trigonal As2O8SrZr (space group P-3m1) / r2SCAN / energy separation ΔE to the next valence band 0.05 eV